Computed values

reaction 1/2 [NiCl2]2(g) + 6 SiH3Cl(g) → NiSi2(s) + 4 SiCl2(g) + 9 H2(g) by ωB97M-V with measured sublimation enthalpies and rev-vdW-DF2's formation energy of the solid (remark: this method missed its lab check) => reaction enthalpy at 298 K 2.08 eV
free pair of neutral beryllium and chlorine atoms, lowest-energy electronic solution found, vs. two non-interacting atoms by scalar-relativistic ωB97M-V (remark: not checked against measurements) => E_int at R = 1.3 Å 1.555 eV, E_int at R = 1.4 Å -1.067 eV, E_int at R = 1.5 Å -2.628 eV